DFT results

Q: What does DFT-r2SCAN give for As3Ga4P [P-43m] (on the lattice of Al4As3P)?
A: The directionally averaged hole effective mass (harmonic mean) is 0.143 m_e.